DFT results

Task: estimate the PET-OMat-S (machine-learned potential) result for Sc4GeAlC2 in P-6m2, #187 (ε = +3% along [0001], all other strain components zero).
Answer: strain energy per atom 8.879 meV/atom and uniaxial stress (tension positive) 5.396 GPa

Task: estimate the PBEsol result for In4PAs3 in R3m (+4.5% biaxial strain in the (0001) plane, other dimensions held).
Answer: strain energy per atom 43.11 meV/atom and average in-plane stress (σxx + σyy)/2 (tensile > 0) 5.049 GPa

Q: What does MACE-MPA-0 (machine-learned potential) give for ordered GaP0.125As0.875 in Cm, #8 (strained +1.8% in shear between [001] and [010])?
A: The strain energy per atom is 0.926 meV/atom and the shear stress is 0.708 GPa.

Q: What does PBE give for Sc4InAlN6 in C2/m, #12 (-1% uniaxial strain parallel to [001])?
A: The strain energy per atom is 1.271 meV/atom and the uniaxial stress (tension positive) is -3.612 GPa.